DFT results

Within r2SCAN meta-GGA, a (11-2) slab of monoclinic KAgZnSiO4 (space group No. 7) is found to have a surface energy per unit area of 0.79 J m⁻². LuNb3O6 (space group P63/mcm) was studied in r2SCAN meta-GGA, where its D_calc equals 7.29 g/cm^3, its energy relative to competing phases equals -27 meV atom⁻¹ and its E_coh per atom equals 7.01 eV/atom. trigonal Ag3Mg2AsO6 (space group No. 151) was studied in r2SCAN meta-GGA, where its theoretical electronic band gap equals 1.27 eV. A (20-21) slab of hexagonal YHf2B6 (space group No. 191) was studied in r2SCAN meta-GGA, where its surface energy per unit area equals 2.94 J m⁻². Within r²SCAN, against HSE06's band edges, interstitial hydrogen in monoclinic Nd2Be2O5 (space group No. 15) (remark: 4f levels left out) is found to have a donor CTL below the CB minimum of 1.91 eV, an acceptor transition level relative to the valence band maximum of 3.74 eV, an ionisation energy of the defect's deepest level with respect to the closer band edge of 1.91 eV and a formation energy of H_i⁺ at the VBM relative to H2 gas of -2.15 eV. rhombohedral DyCu31O48 (space group No. 146) was studied in r²SCAN+U, where its atomic volume equals 9.6 Å3/atom. A neutral missing cobalt atom in tetragonal ScMn2Co2Ni2Sb3 (space group No. 119) (Co-rich chemical potentials) was studied in r2SCAN meta-GGA, where its energy of formation equals -0.18 eV. Cs5Nb12O32 (space group Cm) was studied in r2SCAN meta-GGA, where its formation enthalpy equals -2.82 eV/atom. Within r²SCAN+rVV10, tetragonal ZnGa2Se2S2 (space group No. 111) is found to have a shallow-donor binding energy in the hydrogenic effective-mass approximation of 32.5 meV, an effective Bohr radius of a hydrogenic donor of 23.6 Å and an effective static dielectric constant seen by a point charge of 9.4. A (112) slab of orthorhombic WGa3 (space group No. 71) was studied in r2SCAN meta-GGA, where its surface energy per unit area equals 0.51 J m⁻². monoclinic ZnTi5Nb6O26 (space group No. 10) was studied in r2SCAN meta-GGA, where its magnetic moment equals 0.00 μB/atom. A (111) slab of cubic KBa4Sr3Ir4Ta4O24 (space group No. 215) was studied in r2SCAN meta-GGA, where its surface energy per unit area equals 1.53 J m⁻².